Simulation summary

HSE06 (relaxed in HSE06) gives F on O's site in amorphous In2O3 (at an O site originally bonded to In at 2.13 Å, In at 2.14 Å, In at 2.31 Å, In at 2.34 Å) (remark: a learned potential made the glass; not checked against measurements; one site in one model; the ion has left its site, so it's more like an interstitial near a neutral vacancy; the glass itself moved as HSE06 relaxed it) a (+/−) charge transition level below the CBM of -0.49 eV.